Calculated properties

Crystal & System & Theory & Remark & Result \\
\hline
O-vacancy defect in a-InGaZnO$_{4}$ cooled at 3 K ps⁻¹ & independent structural model 6 with 168 atoms & DD-PBE0 + transition-state theory with r²SCAN prefactors & a learned potential made the glass; not checked against measurements & log₁₀(D / cm² s⁻¹) in charge state +2 at 100 °C -21.3; log₁₀(D / cm² s⁻¹) in charge state +2 at 200 °C -17.1; log₁₀(D / cm² s⁻¹) in charge state +2 at 300 °C -14.3; log₁₀(D / cm² s⁻¹) in charge state +2 at 400 °C -12.5 \\
missing oxygen atom in amorphous Ga-Zn oxide with an Ga-to-Zn atomic ratio of 1:5 & independent structural model 5 with 150 atoms & HSE06 + transition-state theory with r²SCAN prefactors & a learned potential made the glass; not checked against measurements & log₁₀(D / cm² s⁻¹) in charge state +2 at 100 °C -21.4; log₁₀(D / cm² s⁻¹) in charge state +2 at 200 °C -17.1; log₁₀(D / cm² s⁻¹) in charge state +2 at 300 °C -14.4; log₁₀(D / cm² s⁻¹) in charge state +2 at 400 °C -12.5 \\
V_O in a-In-Ga-Zn-O (In:Ga:Zn = 3:1:2) & independent structural model 5 with 168 atoms & r²SCAN + transition-state theory & a learned potential made the glass; not checked against measurements & log10 of the defect diffusion coefficient in cm²/s at 100 °C, with the Fermi level at the CBM and trapping at charge 0 -15.3; log10 of the defect diffusion coefficient in cm²/s at 200 °C, with the Fermi level at the CBM and trapping at charge 0 -12.3; log10 of the defect diffusion coefficient in cm²/s at 300 °C, with the Fermi level at the CBM and trapping at charge 0 -10.5; log10 of the defect diffusion coefficient in cm²/s at 400 °C, with the Fermi level at the CBM and trapping at charge 0 -9.2 \\